DFT results

indium substituting for silicon near the interface of amorphous SiO2 on amorphous InGaZnO4, site in the amorphous SiO2 film, 2.1 Å off interface 1, CN = 4 (O) / hybrid DFT (HSE06) (remark: one site in one model; a metastable level; includes a wider rearrangement of the stack; involves a charge at which the stack's own anions bond to each other; not converged with the cell's size; its depth differs with its charge; this method missed its lab check) / Et − Ev (+1/0), a-InGaZnO4 1.42 eV / thermodynamic transition level (+1/0), energy below the conduction band minimum of amorphous InGaZnO4 1.21 eV / Et − Ev (+1/0), a-SiO2 1.94 eV / thermodynamic transition level (+1/0), energy below the conduction band minimum of amorphous SiO2 5.53 eV
an O vacancy with added 2 H near the interface of amorphous HfO2 on amorphous InGaZnO4, 2.0 Å into the amorphous InGaZnO4 from interface 2 / HISS (remark: one site in one model; one charge is only metastable; the glass itself may hold the carrier; the passivant doesn't stay bonded at the defect; the same calculation in HSE06 missed its lab check) / Et − Ev (+4/+3), a-InGaZnO4 4.01 eV
V_O with added S near the a-Al2O3/a-InGaZnO4 interface, a-InGaZnO4 side of interface 1, d = 0.2 Å / TASK (remark: one site in one model; a metastable level in HSE06; the glass itself may hold the carrier; its depth differs with its charge; the same calculation in HSE06 missed its lab check) / Et − Ev (+3/+2), a-InGaZnO4 0.31 eV